A V_In (q = 0) center (site 1 of 3) in YSc2In3N6 (P3m1) (supercell size: 36 atoms) was studied in PBE (remark: doubtful: the moment doesn't fit the electron count, so bands are partly filled on this k-mesh), where its M_tot per cell equals 1.111 μB and its max. atomic spin moment ms equals 0.298 μB.